First-principles data

According to HSE06@PBE, a two-dimensional crystal of Mo$_{3}$S$_{4}$Se$_{2}$ (-1% biaxial strain in its plane) (remark: doubtful) has an ionization energy of 6.08 eV.

According to SCAN, a two-dimensional crystal of thallous iodide (TlI) (+4.5% biaxial strain in its plane) has an ionization energy of 5.83 eV.

At the PBEsol level, a two-dimensional crystal of SnCdSeTe (remark: doubtful) shows an ionization energy of 4.61 eV.

According to r²SCAN, a two-dimensional crystal of tin(IV) selenide (SnSe$_{2}$) has an ionization energy of 6.38 eV.

According to LDA, a two-dimensional crystal of MoSSe has an ionization energy of 5.66 eV.

At the PBE level, a two-dimensional crystal of antimony(III) selenide (Sb$_{2}$Se$_{3}$) (+2% biaxial strain in its plane) shows an ionization energy of 5.27 eV.

According to HSE06, a two-dimensional crystal of InSbSe$_{3}$ (remark: doubtful) has an ionization energy of 5.56 eV.

At the PBEsol level, a sheet of InSe shows an ionization energy of 6.00 eV.

According to PBEsol, a two-dimensional crystal of SnBiSbTe$_{4}$ (+3% uniaxial strain in its plane, at right angles to a shortest lattice vector, other dimensions held) has an ionization energy of 5.12 eV.

According to r²SCAN, a two-dimensional crystal of MoSeTe (remark: doubtful) has an ionization energy of 4.95 eV.

At the PBE level, a two-dimensional crystal of zinc aluminum selenide (ZnAl$_{2}$Se$_{4}$) shows an ionization energy of 4.70 eV.

At the r²SCAN level, a two-dimensional crystal of BiSbSe$_{3}$ (-1% biaxial strain in its plane) (remark: doubtful) shows an ionization energy of 5.78 eV.

At the PBEsol level, a two-dimensional crystal of tin(II) sulfate (SnSO$_{4}$) (+1% biaxial strain in its plane) shows an ionization energy of 7.94 eV.

According to PBEsol, a two-dimensional crystal of HfSnSeS$_{3}$ (+2% uniaxial strain along a shortest lattice vector, other dimensions held) has an ionization energy of 6.27 eV.

At the PBE level, a two-dimensional crystal of WMoO$_{6}$ (-2.4% uniaxial strain along a shortest lattice vector) (remark: doubtful) shows an ionization energy of 8.24 eV.

At the PBE0@PBE level, a two-dimensional crystal of InGaSe$_{2}$ (remark: doubtful) shows an ionization energy of 6.80 eV.

According to PBEsol, a two-dimensional crystal of Sb$_{2}$Se$_{2}$Te (+2.25% biaxial strain in its plane) (remark: doubtful) has an ionization energy of 5.58 eV.

According to LDA, a two-dimensional crystal of W$_{2}$SSe$_{3}$ (remark: doubtful) has an ionization energy of 5.33 eV.

According to r2SCAN+D3(BJ), a 2D slab of ordered GaTe₀.₂₅Se₀.₂₅S₀.₅ (in-plane strain: +2%, biaxial) (remark: doubtful) has an ionization energy of 6.06 eV.

At the PBE0@PBE level, a sheet of MgPbO2 (-1.5% biaxial strain in its plane) (remark: doubtful) shows an ionization energy of 5.53 eV.

At the HSE06@PBE level, a two-dimensional crystal of Hf$_{2}$ZrS$_{2}$Se$_{4}$ (+2.25% uniaxial strain in its plane, at right angles to a shortest lattice vector, other dimensions held) shows an ionization energy of 6.30 eV.

According to PBEsol, a sheet of ScGeBiTe4 (remark: doubtful) has an ionization energy of 5.69 eV.

According to PBEsol, a two-dimensional crystal of antimony tritelluride (Sb$_{2}$Te$_{3}$) (+1.5% biaxial strain in its plane) has an ionization energy of 5.04 eV.

At the revPBE+D3(BJ) level, a two-dimensional crystal of gallium monosulfide (GaS) (-0.8% uniaxial strain in its plane, at right angles to a shortest lattice vector) shows an ionization energy of 6.27 eV.